First-principles data

We ran evGW0 from r²SCAN on zinc-blende ZnS [#216] and found that its least direct gap by evGW0 is 3.93 eV. Experimentally, it has a band gap of 3.68 eV (zincblende, 300 K).
We ran TASK on Ba₇HfTi₆O₂₁ [#146] and found that its calculated band gap is 3.29 eV.
When PbSnS₂ [#26] (temperature: 600, bands: hse06, carriers: electrons, doping: 19) is calculated with AMSET without the carriers' screening of phonons (r²SCAN's bands fitted to HSE06's, with spin-orbit coupling), the Seebeck coefficient with 10¹⁹ electrons per cm³ at 600 K by AMSET is -224 μV/K, the peak power factor with electrons at 600 K by AMSET is 5.9 μW/(cm K²), the peak power factor with electrons at 600 K by AMSET along the best axis is 13.7 μW/(cm K²), the ratio of the best axis's peak power factor with electrons at 600 K by AMSET to the worst axis's at that doping is 4.8 and the peak figure of merit with electrons at 600 K for an assumed lattice is 0.25.
We ran r2SCAN on Li3Mo2N4 [P-6m2] and found that its bulk modulus is 146 GPa.
When CaCuPt₂O₆ [#65] (temperature: 300) is calculated with Boltzmann equation in r²SCAN, the mean width of the phonons, as a share of their frequency, at 300 K by the Boltzmann equation in r2SCAN is 0.71 % and the share of the lattice thermal conductivity that is tunnelling between modes at 300 K by the Boltzmann equation in r2SCAN is 0.50 %.
When SbAs₉Cl₂₆ [#1] is calculated with rev-vdW-DF2, the density is 2.80 g/cm³ and the energy above competing phases is 31 meV/atom.
When MgCu₆Ga₆ [#71] is calculated with r2SCAN, the volume is 14.1 Å³/atom.
We ran HSE06 on ruarsite (RuAsS) [#14] and found that its calculated band gap is 1.57 eV. In the lab, RuAsS (P21/c) shows an optical gap of 1.2 eV (arsenopyrite type, 298 K, approximate, diffuse reflectance).
When ZnIn22SnO32 [R3m] is calculated with r²SCAN+rVV10, the formation energy is -1.71 eV/atom.
We ran strained cells' stresses (r²SCAN+rVV10) on In7GaP8 [F-43m] and found that its longitudinal modulus, as AMSET was given it is 120 GPa.
When BiB₂S₄ [#126] is calculated with r2SCAN, the net magnetic moment is 0.00 μB/atom.
When CdSb₂ [#98] (temperature: 300, bands: hse06, carriers: holes, doping: 19) is calculated with strained cells' stresses (r²SCAN+rVV10), the longitudinal modulus, as AMSET was given it is 57 GPa.